DFT results

crystal  system  functional  remark  result
oxygen vacancy with incorporated hydrogen near the interface of amorphous HfO2 on amorphous SiO2, model 2  0.3 Å into the a-HfO2 from interface 1  HISS  one site in one model; the same calculation in HSE06 missed its lab check  (+1/-1) charge transition level above the a-HfO2 VBM 5.04 eV
a-HfO2/a-Al2O3 interface with a nearby oxygen vacancy  5.0 Å into the a-Al2O3 from interface 1  DFT-r2SCAN  one site in one model; includes a wider rearrangement of the stack; a lower state of another sort isn't counted; an unsure charge correction; a lower structure may be missing; the same calculation in HSE06 missed its lab check  (+2/0) charge transition level above the a-HfO2 VBM 2.75 eV
W on Hf's site near the interface of amorphous HfO2 on monolayer WSe2  2.7 Å into the amorphous HfO2 from interface 1, at a site bonded to 7 O  HSE06+D3(BJ)  one site in one model; one charge is only metastable; the glass itself may hold the carrier; includes a wider rearrangement of the stack; not converged with the cell's size; this method missed its lab check  (-1/-2) charge transition level above the a-HfO2 VBM 4.51 eV; E_CBM(a-HfO2) − ε(-1/-2) 1.04 eV
interstitial O atom near the interface of a HfO2 layer on Ge(001)  0.5 Å into the Ge from interface 1, the upper (001) face of Ge against HfO2, bonded to 2 Ge at charge +2, bonded to 1 Ge + 1 Hf at charge -2  DFT-HSE06  one site in one model; one charge is only metastable; includes a wider rearrangement of the stack; the defect moves or rebonds away from this site; not converged with the cell's size; its depth differs with its charge; this method missed its lab check  (0/-2) charge transition level above the a-HfO2 VBM 2.86 eV; E_CBM(a-HfO2) − ε(0/-2) 2.69 eV
oxygen interstitial close to the amorphous HfO2/amorphous InGa3Zn2O8 interface  depth of 0.7 Å in amorphous HfO2 from interface 1, 2 O neighbor(s) in charge state +2, 2 Hf and 2 Zn neighbor(s) in charge state -2  DFT-HSE06  one site in one model; includes a wider rearrangement of the stack; not converged with the cell's size; this method missed its lab check  (0/-2) charge transition level above the a-HfO2 VBM 1.41 eV; E_CBM(a-HfO2) − ε(0/-2) 4.14 eV